DFT results

Q: What does ωB97M-V/SMD//B3LYP-D4 give for the aqueous cleavage of the Si-O bond of Si(OH)3-OAl(OH)2(H2O) (a cluster model of a silicate of Al) by HF with H3O⁺ (3 further explicit waters, etchant at 1 mol/L, its parts already together, associative path) (remark: this method missed its lab check; includes the metal's uptake of water; the metal may hold too few waters; forms with a further bridge, which can be much lower, were left out)?
A: The ΔG_RC relative to isolated reactants (T = 25 °C) is -46.4 kJ/mol, the ΔG‡(TS1) vs. separated reactants (Si–F formation, 25 °C) is -4.0 kJ/mol, the Gibbs free energy of the first intermediate (adduct) relative to the separated reactants at 25 °C is -9.9 kJ/mol, the relative Gibbs energy of TS2 (hydrogen transfer, 25 °C, separated reactants as zero) is 15.2 kJ/mol, the ΔG of the second intermediate vs. separated reactants (adduct, 25 °C) is -26.1 kJ/mol and the relative Gibbs energy of TS3 (Si-O scission, 25 °C, separated reactants = 0) is -15.2 kJ/mol.

Task: estimate the DFT-r2SCAN result for the Σ59 (7-13)[11-2] symmetric tilt grain boundary in rock-salt ZrN (remark: not checked against measurements).
Answer: separation work with plain, relaxed crystal surfaces as the final state 2.24 J/m^2 and work of separation of the perfect crystal along the grain boundary planes 4.52 J/m^2